Calculated properties

DFT (r2SCAN) gives orthorhombic CoNiSi2 (Pmc21) (-1% biaxial strain in the (001) plane) a density of states within about 0.2 eV of the Fermi level of 0.311 states/eV per atom, an energy relative to the unstrained cell of 2.310 meV/atom and a mean in-plane stress, positive in tension of -3.208 GPa.